We ran B2GP-PLYP-D3(BJ)//ωB97X-D3(BJ) on the gas-phase dissociation RuCl2(CO)4 → RuCl2(CO)3 + CO (remark: not checked against measurements) and found that its bond cleavage energy at 0 K is 1.21 eV.
We ran PBE0-D3(BJ)//ωB97X-D3(BJ) on TiH<sub>3</sub>Cl → TiH<sub>3</sub> + Cl (gas phase) (remark: not checked against measurements) and found that its bond cleavage energy at 0 K is 4.40 eV.
We ran CCSD(T)//ωB97X-D3(BJ) on the gas-phase dissociation GeF2I2 → GeFI2 + F (remark: not checked against measurements) and found that its bond cleavage energy at 0 K is 5.05 eV.
When the gas-phase dissociation CuCp(PF3) → CuCp + PF3 is calculated with r2SCAN-D4//ωB97X-D3(BJ) (remark: not checked against measurements), the bond cleavage energy at 0 K is 2.39 eV.
We ran ωB97M-V//ωB97X-D3(BJ) on the reaction AlCl2(NSi2H6)(g) → AlCl(NSi2H6)(g) + Cl(g) (remark: not checked against measurements) and found that its bond cleavage energy at 0 K is 5.12 eV.
When the gas-phase dissociation PH2(OtBu) → PH2 + OtBu is calculated with B2GP-PLYP-D3(BJ)//ωB97X-D3(BJ) (remark: not checked against measurements), the bond cleavage energy at 0 K is 3.35 eV.
We ran ωB97M-V//ωB97X-D3(BJ) on the gas-phase dissociation GaH2(OiPr) → GaH(OiPr) + H (remark: not checked against measurements) and found that its bond cleavage energy at 0 K is 3.37 eV.
When SiHBr<sub>3</sub> → SiBr<sub>3</sub> + H (gas phase) is calculated with ωB97M-V//ωB97X-D3(BJ) (remark: not checked against measurements), the bond cleavage energy at 0 K is 3.75 eV.
When the gas-phase dissociation Mo(CO)2(PMe3) → Mo(CO)2 + PMe3 is calculated with r2SCAN-D4//ωB97X-D3(BJ) (remark: not checked against measurements; a ground state's spin is unsure), the bond cleavage energy at 0 K is 2.50 eV.
When the gas-phase dissociation CF3CH=CF2 → CF3CHCF + F (parent molecule: 1,1,3,3,3-pentafluoropropene) is calculated with r2SCAN-D4//ωB97X-D3(BJ) (remark: not checked against measurements), the bond cleavage energy at 0 K is 5.37 eV.
When the gas-phase dissociation BF3(PMe3) → BF3 + PMe3 is calculated with PBE0-D3(BJ)//ωB97X-D3(BJ) (remark: not checked against measurements), the bond cleavage energy at 0 K is 0.78 eV.
We ran CCSD(T)//ωB97X-D3(BJ) on TiCl<sub>2</sub>Br → TiClBr + Cl (gas phase) (remark: not checked against measurements) and found that its bond cleavage energy at 0 K is 4.53 eV.
When the gas-phase dissociation MoCl4(OiPr) → MoCl3(OiPr) + Cl is calculated with PBE0-D3(BJ)//ωB97X-D3(BJ) (remark: not checked against measurements), the bond cleavage energy at 0 K is 2.41 eV.
We ran ωB97M-V//ωB97X-D3(BJ) on the gas-phase dissociation SiMe3(NHSiMe3) → SiMe3 + NHSiMe3 (remark: not checked against measurements) and found that its bond cleavage energy at 0 K is 5.03 eV.
When the unimolecular gas-phase decomposition of Fe(CO)<sub>3</sub>(NH<sub>3</sub>) to Fe(CO)<sub>2</sub>(NH<sub>3</sub>) + CO is calculated with B2GP-PLYP-D3(BJ)//ωB97X-D3(BJ) (remark: not checked against measurements; spin-contaminated), the bond cleavage energy at 0 K is 1.98 eV.
We ran PBE0-D3(BJ)//ωB97X-D3(BJ) on the gas-phase dissociation AlCl2(StBu) → AlCl2 + StBu (remark: not checked against measurements) and found that its bond cleavage energy at 0 K is 3.73 eV.
When ZnF(NH<sub>2</sub>) → Zn(NH<sub>2</sub>) + F (gas phase) is calculated with PBE0-D3(BJ)//ωB97X-D3(BJ) (remark: not checked against measurements), the bond cleavage energy at 0 K is 5.23 eV.
When SiOF(OH) → SiF(OH) + O (gas phase) is calculated with B2GP-PLYP-D3(BJ)//ωB97X-D3(BJ) (remark: not checked against measurements), the bond cleavage energy at 0 K is 5.48 eV.
When the gas-phase dissociation SH(NMe2) → S(NMe2) + H is calculated with r2SCAN-D4//ωB97X-D3(BJ) (remark: not checked against measurements), the bond cleavage energy at 0 K is 2.77 eV.
When the gas-phase dissociation Ir(C5Me5)(CO) → Ir(CO) + C5Me5 is calculated with ωB97M-V//ωB97X-D3(BJ) (remark: not checked against measurements; a ground state's spin is unsure), the bond cleavage energy at 0 K is 3.27 eV.
When the gas-phase dissociation SnMe3(tBu) → SnMe3 + tBu is calculated with ωB97M-V//ωB97X-D3(BJ) (remark: not checked against measurements), the bond cleavage energy at 0 K is 2.59 eV.
We ran CCSD(T)//ωB97X-D3(BJ) on CuCl(OH) → Cu(OH) + Cl (gas phase) (remark: not checked against measurements) and found that its bond cleavage energy at 0 K is 2.98 eV.
We ran r2SCAN-D4//ωB97X-D3(BJ) on the gas-phase dissociation BCl2(Me-amd) → BCl(Me-amd) + Cl (Me-amd: N,N'-dimethylacetamidinato) (remark: not checked against measurements) and found that its bond cleavage energy at 0 K is 4.35 eV.
We ran PBE0-D3(BJ)//ωB97X-D3(BJ) on the gas-phase dissociation Fe(C2Me2)(CO)3 → Fe(CO)3 + MeC≡CMe (C2Me2: 2-butyne) (remark: not checked against measurements; the double hybrid and the other functionals disagree) and found that its bond cleavage energy at 0 K is 1.72 eV.
We ran r2SCAN-D4//ωB97X-D3(BJ) on the gas-phase dissociation AlCl3(NCMe) → AlCl2(NCMe) + Cl (NCMe: acetonitrile) (remark: not checked against measurements) and found that its bond cleavage energy at 0 K is 5.20 eV.
When the gas-phase dissociation SH(OiPr) → SH + OiPr is calculated with B2GP-PLYP-D3(BJ)//ωB97X-D3(BJ) (remark: not checked against measurements), the bond cleavage energy at 0 K is 2.55 eV.
We ran B2GP-PLYP-D3(BJ)//ωB97X-D3(BJ) on the gas-phase dissociation Mo(EtCp)2H2 → Mo(EtCp)H2 + EtCp (remark: not checked against measurements) and found that its bond cleavage energy at 0 K is 5.50 eV.
When the gas-phase fragmentation of W(OH) into atomic tungsten and OH is calculated with r2SCAN-D4//ωB97X-D3(BJ) (remark: not checked against measurements; includes a large, rough spin-orbit shift; a ground state's spin is unsure), the bond cleavage energy at 0 K is 4.02 eV.
When the gas-phase dissociation AlMe2(CH2tBu) → AlMe(CH2tBu) + CH3 is calculated with PBE0-D3(BJ)//ωB97X-D3(BJ) (remark: not checked against measurements), the bond cleavage energy at 0 K is 3.35 eV.
We ran r2SCAN-D4//ωB97X-D3(BJ) on HfCl<sub>2</sub>(NH<sub>3</sub>) → HfCl(NH<sub>3</sub>) + Cl (gas phase) (remark: not checked against measurements) and found that its bond cleavage energy at 0 K is 5.15 eV.
We ran CCSD(T)//ωB97X-D3(BJ) on the gas-phase fragmentation of Rh(PF<sub>3</sub>) into atomic rhodium and PF<sub>3</sub> (remark: not checked against measurements; a ground state's spin is unsure; an atom's spin-orbit lowering may be too small) and found that its bond cleavage energy at 0 K is 2.24 eV.
When CoClBr<sub>2</sub> → CoBr<sub>2</sub> + Cl (gas phase) is calculated with CCSD(T)//ωB97X-D3(BJ) (remark: not checked against measurements; some of this molecule's thresholds have a large triples correction), the bond cleavage energy at 0 K is 1.90 eV.